Within r²SCAN+rVV10, a free-standing (001) film of 8 cation layers cut from tetragonal (P42/nmc) ZrO2 (indexed on a 3.6 × 3.6 × 5.2 Å cell, in-plane lattice relaxed, with areas as cut, bare) (remark: not checked against measurements; the film left that phase as it relaxed, and what it became depends on the search) is found to have a lower principal in-plane strain from the bulk's lattice (positive if tensile) of -5.49 %, a higher principal in-plane strain from the bulk's lattice (positive if tensile) of 6.57 % and an energy gained by relaxing the in-plane lattice of 69.6 meV per cation.

a freestanding nanosheet of polar Pmn2_1-phase HfO2 with (011) faces and 5 cation layers (indexed on a 3.4 × 5.1 × 3.8 Å cell, in-plane lattice relaxed, with areas as cut, bare, faces named by its polarization as cut) was studied in r²SCAN+rVV10 (remark: not checked against measurements; the film left that phase as it relaxed, and what it became depends on the search), where its lower principal in-plane strain from the bulk's lattice (positive if tensile) equals -3.24 %, its higher principal in-plane strain from the bulk's lattice (positive if tensile) equals 1.76 % and its energy gained by relaxing the in-plane lattice equals 38.6 meV per cation.